Calculated properties

Task: estimate the PBE+D3(BJ) result for trigonal NbWS3Se (space group P3m1).
Answer: mean atomic volume 18.6 Å3/atom

Q: What does LAK give for rhombohedral As3Al2N2P3 (space group R3m) (at 2.5 GPa)?
A: The electronic DOS in a window of about ±0.2 eV centered on the Fermi energy is 0.150 states/eV per atom.

Task: estimate the PET-MAD-S 1.6 (machine-learned potential) result for tetragonal tungsten trisulphide (space group P4/nmm).
Answer: polycrystalline shear modulus in the Voigt-Reuss-Hill approximation 23.57 GPa, E_Hill 59.96 GPa, second-order elastic constant C11 136.4 GPa, second-order elastic constant C12 85.34 GPa, second-order elastic constant C13 16.21 GPa and second-order elastic constant C33 29.66 GPa

Q: What does PET-MAD-S 1.6 (machine-learned potential) give for monoclinic Cu3InO2 (space group P2) (+2.4% biaxial strain in the (001) plane)?
A: The energy relative to the unstrained structure is 2.310 meV/atom and the direction-averaged in-plane stress σip (positive for tension) is 1.018 GPa.

Q: What does DFT-LDA give for NaLiTaVO6 (space group R3) (+1.2% biaxial strain in the (11-20) plane)?
A: The unit cell dimension c is 13.52 Å, the mass per unit volume is 5.716 g/cm^3, the avg. NN distance rNN is 1.877 Å, the distance from vanadium to the closest atom in its first coordination shell is 1.730 Å, the longest V bond length in the first coordination shell is 1.751 Å and the lattice strain Δd/d0 of the (11-20) planes is -0.864 %.

Task: estimate the DFT (PBE) result for cubic Ni4Mg8B (space group Fd-3m).
Answer: highest spin magnetic moment among all atomic sites 0.000 μB

Q: What does PBE+D3(BJ) give for orthorhombic ordered W0.75Mo0.25SSe (space group Pmm2) (+2% biaxial strain in the (010) plane, other dimensions held)?
A: The avg. NN distance rNN is 2.483 Å, the distance from tungsten to the closest atom in its first coordination shell is 2.436 Å and the longest W bond length in the first coordination shell is 2.534 Å.

Q: What does DFT-LDA give for rhombohedral CrTiI6 (space group R3)?
A: The highest spin magnetic moment among all atomic sites is 3.319 μB.

Q: What does PBE+D3(BJ) give for rhombohedral ordered In1.5Ga0.5O3 (space group R3) (+3.38% shear strain between [0001] and [11-20])?
A: The calculated min. direct gap is 1.261 eV.

Q: What does rev-vdW-DF2 give for trigonal ordered Hg0.5Zn0.5Se (space group P-3m1) (remark: without LO-TO splitting)?
A: The highest Γ-point phonon frequency is 183 1/cm.

Task: estimate the PET-MAD-S 1.6 (machine-learned potential) result for TaNbC2 (space group R-3m) (+1.5% biaxial strain in the (0001) plane) (remark: without LO-TO splitting).
Answer: highest Γ-point phonon frequency 607 1/cm

Q: What does LAK give for a sheet of WSSe (+3.2% biaxial strain in its plane) (remark: doubtful)?
A: The VBM depth below vacuum is 5.05 eV.